At the rev-vdW-DF2 level, free-standing monolayer 1T-PtS2 (remark: such values missed their lab check) shows a vacuum-referenced valence band maximum of -6.56 eV.
At the r²SCAN-D4//ωB97X-D3(BJ) level, the O⁻ + Mo(O)H2⁺ ion-pair channel of gas-phase MoO2H2 under electron impact (remark: not checked against measurements) shows a thermochemical threshold at 0 K of 13.58 eV.
According to ωB97M-V/SMD//B3LYP-D4, the aqueous cleavage of the Si-Si bond of Si(BH3⁻)(SiH3)(OH)-SiH3 (a cluster model of silicon with boron) by HF2⁻ (3 further explicit waters, etchant at 1 mol/L, direct path with no adduct) (remark: this method missed its lab check; continuum solvation is poor at so high a charge) has an electronic energy of the reactant complex relative to the isolated reactants of -34.5 kJ/mol, an electronic energy of the first transition state relative to the separated reactants (Si-F forms and Si-Si breaks) of 26.1 kJ/mol, an electronic energy ΔE of the intermediate (scissile bond broken, incoming group attached to the center) with respect to the free reactants of 4.1 kJ/mol, an electronic energy of the second transition state (3 hydrogen transfers) with respect to the isolated reactants of 19.7 kJ/mol and a relative electronic energy of the product complex (separated reactants set to zero) of -135.1 kJ/mol.
At the optB88-vdW//rev-vdW-DF2 level, *Al(CH3)F2 → *AlF2 + *CH3 on the Al-terminated (110) facet of Al3Ti (remark: this method puts whole depositions too far uphill) shows an energy of reaction with all species adsorbed separately of 0.60 eV.
At the DFT-r2SCAN level, an Au_i center in sinoite (Si2ON2) shows a Bader charge of the Au atom in charge state +2 of 0.68 e, a Bader charge of the Au atom in charge state +1 of 0.42 e, a Bader charge of the Au atom in charge state 0 of -0.12 e and a Bader charge of the Au atom in charge state -1 of -0.75 e.
According to DFT-r2SCAN, Ta at the Σ11 (113)[1-10] symmetric tilt grain boundary in bcc Mo (1.01 solute atoms per nm²) (remark: this method missed its lab check) has an energy change on moving the solute from its most stable bulk Mo site to the most stable segregation site (negative if bound) of -0.42 eV.
At the B2GP-PLYP-D3(BJ)//ωB97X-D3(BJ) level, dissociative electron ionisation of an isolated CF2Cl molecule into CFCl⁺, atomic fluorine and 2 outgoing electrons (remark: not checked against measurements) shows a thermochemical threshold at 0 K of 13.99 eV.
At the PBE0-D3(BJ) level, the gas-phase reaction Zr(iBu)(OMe)3 → Zr(OMe)3 + iBu shows a d_reactant(Zr-C), leaving ligand of 2.254 Å, a total Wiberg-Mayer bond index to the leaving ligand of 0.81, a relaxed stretching force constant of the bond being broken of 164 N/m, a Bader charge of the leaving ligand in the reactant of -0.55 e and a non-ZPE-corrected dissociation energy to fragments in their unrelaxed geometries of 332 kJ/mol.
At the DFT-r2SCAN level, Cu at the coincidence interface of Ru(0001) with N-terminated wurtzite AlN(000-1) (one solute atom per 0.76 nm², matched at 4:3 surface cells, rotated by 30°, AlN strained by 0.5% and 0.5%) (remark: not checked against measurements; an idealized interface, with no sites tried inside the AlN) shows a free-surface segregation energy of a solute from a substitutional site in bulk Ru to the Ru fracture surface (negative if bound) of -0.94 eV.
At the rev-vdW-DF2 level, *SiI2N(CH3)2 → *N(CH3)2 + *SiI2 on the Si-terminated (110) facet of Mo3Si (remark: not checked against measurements) shows an energy of reaction with all species adsorbed separately of 0.17 eV.
According to r²SCAN + one-dimensional multiphonon theory with HSE06 coupling, an Ir_i center in 4H-SiC (net spin 1 μB at charge 0 and 0 μB at charge -1) (remark: from an extrapolated curve; other routes probably dominate; such values missed their lab check badly, and real capture can be far faster) has a direct multiphonon-emission cross section for valence-band hole capture at 300 K, q = -1 of 4.8e-20 cm².
According to r²SCAN with HSE06 band edges + a polaron self-interaction correction, a Ga_Hf center in orthorhombic ordered Hf0.5Zr0.5O2 (Cmmm) (remark: such peaks were too low in GaN; this method missed its lab check on levels) has a free-to-bound emission peak (radiative electron capture, initial q = 0) of 3.18 eV.
According to rev-vdW-DF2//r²SCAN+rVV10, PH3 adsorption on isolated single-layer h-BN without a substrate (coverage 0.74 per nm², intact) (remark: not checked against measurements) has a binding energy to the surface (negative if bound) of -0.18 eV.
According to scalar-relativistic ωB97M-V, the isolated neutral Cr–Kr diatomic system (lowest electronic state found, relative to the separate atoms) (remark: not checked against measurements) has an interatomic potential at 2 Å of 2.544 eV, an interatomic potential at 2.2 Å of 1.317 eV, an interatomic potential at 2.4 Å of 0.673 eV, an interatomic potential at 2.6 Å of 0.374 eV, an interatomic potential at 2.8 Å of 0.227 eV and an interatomic potential at 3 Å of 0.149 eV.
According to DFT-PBEsol, the band of the O-H stretch of OH bonded to three Hf (one mode per cell) at the reacting site after the step O-H* + HfCl4 → O-HfCl3* + HCl on hydroxylated m-HfO2(001) (7.6 μ-OH per nm²) (1.1 nm² cell) (remark: the product may have lower forms) has a mean length of the bonds involved in the stretch of 0.979 Å.
At the PBEsol ΔSCF on r²SCAN+rVV10 geometries level, a surface O atom (bonded to O and 3 Al; 3.6 Å below the adsorbate-free surface's top heavy atom) beside reacted XeF2 (split into Xe (with no bond to the surface) and 2 × F (on Al)) on amorphous Al2O3 with 7.2 F per nm² (coverage 0.90 per nm²) (remark: its lab check passed, but had no case like this; one small patch, and a learned potential made the glass; the surface is metastable, as it has a lower form; other products may be lower; less sure, as electrons probably drifted into a level that the hole pulls down) shows an O 1s core-electron binding energy (CEBE) from the adsorbate-free substrate's vacuum level on a scale anchored to one measured line of 539.26 eV and a XPS chemical shift of O 1s from the substrate component of 1.52 eV.
According to harmonic transition-state theory on r²SCAN+rVV10//rev-vdW-DF2, the reaction SiF* + H* → HF* + Si* on Co/Si-terminated CoSi(100) (remark: the same calculation in rev-vdW-DF2 missed its lab check on barriers; the slab's lower magnetic state isn't used) has a base-10 logarithm of the per-site forward rate constant in s⁻¹ at 200 °C and unit coverages of -5.5, a base-10 logarithm of the per-site forward rate constant in s⁻¹ at 300 °C and unit coverages of -2.2, a base-10 logarithm of the per-site forward rate constant in s⁻¹ at 400 °C and unit coverages of 0.1 and a log₁₀(k_−1/s⁻¹), reverse step, per site with θ = 1 for each reacting adsorbate, T = 300 °C of 8.3.
At the LAK on r²SCAN geometries level, a Zn atom (bonded to 4 O; 3.55 Å from the defect) at an O vacancy (charge +2; the missing O was bonded to 3 In and 1 Ga; nearest metals In at 2.2 Å, Ga at 2.2 Å, In at 2.4 Å, In at 2.9 Å and Zn at 3.5 Å) in amorphous InGaZnO4 (remark: such values missed their lab check; a learned potential made the glass) shows a C_Q (e²qQ/h) of ⁶⁷Zn of 17.7 MHz.
According to RPBE//rev-vdW-DF2, splitting of chemisorbed CH3CH into adsorbed CH2CH and a hydrogen adatom on Si-terminated WSi2(112) with the tetragonal structure (remark: the surface itself rearranges) has a transition-state energy relative to the adsorbed reactant of 1.19 eV.
According to ωB97X-D3(BJ), gaseous SnH3(SMe) (name: trihydrido(methanethiolato)tin) has a Hirshfeld charge on Sn of 0.38 e, a Hirshfeld charge of each terminal hydrogen attached directly to the central tin of -0.08 e and a Hirshfeld charge on the methanethiolato ligand of -0.13 e.
According to r²SCAN-D4//PBE0-D3(BJ), the gas-phase reaction Bi(CF3)Cl2 → BiCl2 + CF3 (remark: not checked against measurements) has a BDE at 298 K of 171.5 kJ/mol.
According to a mean-field microkinetic model on r²SCAN+rVV10//rev-vdW-DF2 (worse than guessing on published processes), the thermal TiSi ALD cycle TiBr4/purge/SiH3Cl/purge on Si-terminated TiSi(210) (axes b < c < a) (doses: 10 Pa for 2 s then 100 Pa for 10 s, with 5 s purges) (remark: this model missed its lab check; no growth of TiSi; that may be false, as this functional puts deposition too far uphill) has a net number of Si atoms deposited per unit area per cycle at 100 °C of 0.00 atoms/nm², a net number of Ti atoms deposited per unit area per cycle at 100 °C of 0.00 atoms/nm², a net number of Si atoms deposited per unit area per cycle at 200 °C of 0.00 atoms/nm², a net number of Ti atoms deposited per unit area per cycle at 200 °C of 0.00 atoms/nm², a net number of Si atoms deposited per unit area per cycle at 300 °C of 0.00 atoms/nm² and a net number of Ti atoms deposited per unit area per cycle at 300 °C of 0.00 atoms/nm².
At the HSE06-D3(BJ)//r²SCAN+rVV10 level, the etch step (*O)Si(CH3)3 + H2O(g) → *OH + Si(CH3)3(OH)(g) (H2O breaking the last Si-O back bond) on low-cristobalite SiO2(101) carrying 4.9 single silanol (≡Si–OH) sites per nm² (1.63 nm² cell) (remark: not checked against measurements) shows an initial-state adsorption energy E_ad (negative for binding) of -0.63 eV, an overall reaction energy (isolated reactants to isolated products) of 0.52 eV, an energy change on forming the adsorbed products from the separated reactants of -0.44 eV and a desorption energy E_des of the volatile product of 0.96 eV.
According to r²SCAN+rVV10, initially bare NiAl(110), after adsorbing 8.7 S per nm² (0.92 nm² cell) (remark: a rebuilt layer, which a real surface needn't reach) has an avg. Bader partial charge prior to modification, surface Al binding 1 added S of 1.51 e, a Q_Bader (mean, after modification) of surface Al bonded to 1 added S of 1.97 e, an average initial length of the Al–Ni back bonds left unbroken by the modification, for surface Al atoms that bond to 1 added S of 2.510 Å and a mean bond distance from surface Al carrying 1 added S to its back-bonded Ni neighbours, intact bonds, after modification of 2.487 Å.
At the DFT-PBEsol level, Hf-doped wurtzite AlN with Hf on 6.25% of cation sites and charge-compensating vacancies on 2.08% of cation sites ((0001) film at +3% biaxial strain, one quasi-random Al44Hf3N48 cell) (remark: not checked against measurements) shows a stiffened longitudinal acoustic velocity along c of 8.55 km/s.
According to transition-state theory on HSE06-D3(BJ)//r²SCAN+rVV10 with a ωB97M-V cluster correction, the reaction Si3H8(g) → SiH(SiH3)2* + H* (dissociative adsorption) at the two atoms of one dimer (bare Si and bare Si) on otherwise Cl-covered Si(001)-2×1 (2.36 nm² cell) (remark: r2SCAN+rVV10 missed its lab check on barriers) has a decadic logarithm of the rate of passage over the barrier (s⁻¹ per empty site) starting from gas at 1 Torr and 400 °C of 4.0, a decadic logarithm of the rate of passage over the barrier (s⁻¹ per empty site) starting from gas at 1 Torr and 600 °C of 3.3, a decadic logarithm of the rate of passage over the barrier (s⁻¹ per empty site) starting from gas at 1 Torr and 800 °C of 2.9, a decadic logarithm of the rate of passage over the barrier (s⁻¹ per empty site) starting from gas at 1 Torr and 1000 °C of 2.6, a log10 of the rate constant (s⁻¹) for reaction from the adsorbed state at 400 °C of 10.1 and a log10 of the rate constant (s⁻¹) for reaction from the adsorbed state at 600 °C of 10.7.
According to B3LYP-D4/C-PCM, the fifth intermediate in the aqueous cleavage of the Si-N bond of Si(NH2)2F-NH2 (a cluster model of silicon nitride) by H3PO4 (3 further explicit waters, etchant at 1 mol/L, associative path; at this point: adduct) has a silicon–nitrogen separation along the bond to the leaving group of 1.946 Å.
At the DFT-PBEsol level, C substituting for O in a TiN(001)/monoclinic ZrO2(010)/TiN(001) stack (3.1 Å from the electrode's outer plane at interface 1, in the monoclinic ZrO2, at a site bonded to 1 Ti + 2 Zr, 9.2×10¹³ per cm²) (remark: one site in one model; the defect moves or rebonds away from this site) shows a number of electrons the electrode gains from the defect, from Bader analysis of -0.55 and a Bader charge on C of -1.69 e.
According to PBE0-D3(BJ) on r²SCAN+rVV10 geometries, the reaction Si-O + NH3 → Si-NH2 + H-O of one molecule with one Si-O bond in amorphous Si4O5N2 (at one 1.61 Å bond picked as typical, with the attacked Si bonded to 3 O and 1 N, and the leaving O to 2 Si at an angle of 131° to the bond) (remark: the same calculation in r2SCAN+rVV10 missed its lab check on reaction energies; a learned potential made the glass; the attacked bond doesn't fully break) has an overall reaction energy from the free gas molecule and guest-free glass to the product (negative if downhill) of 1.53 eV.
According to rev-vdW-DF2, IrH(PF3)4 adsorbed on Ir(111) (remark: some starts fell apart, so it may be short-lived) has a longest Ir–P bond in the adsorbed species of 2.25 Å, a longest F–P bond in the adsorbed species of 1.58 Å and a r(Ir–H) within the adsorbate of 1.66 Å.
According to PBEsol ΔSCF on r²SCAN+rVV10 geometries, a surface Ru atom (bonded to 6 Al and 4 Ru, and to Cl of the adsorbate; level with the adsorbate-free surface's top heavy atom; one of 2 alike) beside reacted InCl3 (split into ClIn (on Ru) and 2 × Cl (on Al and Ru)) on clean RuAl(110) slab (coverage 1.00 per nm²) (remark: its lab check passed, but had no case like this; its calibration, in a metal, may not carry over; other products may be lower) has a binding energy of the Ru 3d5/2 photoemission line (zero at the Fermi level, calibrated using one measured line) of 278.68 eV.
At the LAK on r²SCAN geometries level, a Ga atom (bonded to 4 O; 3.20 Å from the defect) at an O vacancy holding two H (charge 0; as two H on metals; the missing O was bonded to 2 Ga and 2 Zn; nearest metals Zn at 1.8 Å, Ga at 2.0 Å, Ga at 2.1 Å, Zn at 2.3 Å and Ga at 3.3 Å) in amorphous ternary oxide containing gallium and zinc in a mole ratio of 5 to 1 (remark: such values missed their lab check; a learned potential made the glass) shows a ⁷¹Ga quadrupolar coupling constant C_Q of 14.2 MHz.